{"compound": "CaLa2Se4", "space_group": "P2/m", "system": "Bi substituting for Ca, 1 in 4", "method": "r²SCAN+rVV10", "remark": "doubtful", "total magnetization of the cell [Bohr magnetons]": 0.000, "largest local spin magnetic moment μ_spin [Bohr magnetons]": 0.000}
{"compound": "zincblende boron monophosphide", "system": "Pt_B center, substituted fraction x = 1/27", "method": "optB88-vdW", "remark": "doubtful", "total magnetization of the cell [Bohr magnetons]": 0.000, "largest local spin magnetic moment μ_spin [Bohr magnetons]": 0.000}
{"compound": "α-SrSiO3", "space_group": "C2/c", "system": "Ge substituting for O (site 4 of 5), 1 in 18", "method": "DFT (PBEsol)", "total magnetization of the cell [Bohr magnetons]": 2, "largest local spin magnetic moment μ_spin [Bohr magnetons]": 0.517}
{"compound": "copper antimony disulphide (CuSbS2)", "space_group": "No. 2", "system": "Ni_Cu center (2-fold site), substituted fraction x = 1/8", "method": "DFT (PBEsol)", "total magnetization of the cell [Bohr magnetons]": 1, "largest local spin magnetic moment μ_spin [Bohr magnetons]": 0.476}
{"compound": "SbTaO4", "space_group": "No. 52", "system": "Mo_Ta center, substituted fraction x = 1/8", "method": "DFT (PBEsol)", "total magnetization of the cell [Bohr magnetons]": 1, "largest local spin magnetic moment μ_spin [Bohr magnetons]": 0.449}
{"compound": "K2CrOF5", "space_group": "No. 63", "system": "S_F center (site 2 of 3), 10% S substitution", "method": "TM", "total magnetization of the cell [Bohr magnetons]": 2.999, "largest local spin magnetic moment μ_spin [Bohr magnetons]": 1.116}
{"compound": "palmierite-type strontium orthovanadate", "system": "Al_V center, 25% Al substitution", "method": "PBEsol+U", "total magnetization of the cell [Bohr magnetons]": 2.002}
{"compound": "MnSbS2Cl", "space_group": "No. 62", "system": "Te_S center (5-fold site), substituted fraction x = 1/16", "method": "DFT (PBEsol)", "remark": "not the ground state", "total magnetization of the cell [Bohr magnetons]": 40, "largest local spin magnetic moment μ_spin [Bohr magnetons]": 4.318}
{"compound": "wolframite-type indium orthovanadate", "system": "Ca_In center, substituted fraction x = 1/4", "method": "DFT (PBEsol)", "total magnetization of the cell [Bohr magnetons]": 1, "largest local spin magnetic moment μ_spin [Bohr magnetons]": 0.130}
{"compound": "europium hydride bromide (EuHBr)", "space_group": "No. 129", "system": "Se_Br center, substituted fraction x = 1/8", "method": "DFT (PBEsol)", "total magnetization of the cell [Bohr magnetons]": 55, "largest local spin magnetic moment μ_spin [Bohr magnetons]": 6.688}
{"compound": "fergusonite yttrium orthotantalate", "space_group": "No. 15", "system": "Ru_Ta center, substituted fraction x = 1/4", "method": "PBEsol+SOC", "total magnetization of the cell [Bohr magnetons]": 2.918, "largest local spin magnetic moment μ_spin [Bohr magnetons]": 1.802, "maximum on-site orbital magnetic moment (absolute value) [Bohr magnetons]": 0.052}
{"compound": "Ce2SeF4", "space_group": "No. 166", "system": "Cl_F center (6-fold site), 25% Cl substitution", "method": "r²SCAN-L", "total magnetization of the cell [Bohr magnetons]": 2, "largest local spin magnetic moment μ_spin [Bohr magnetons]": 0.989}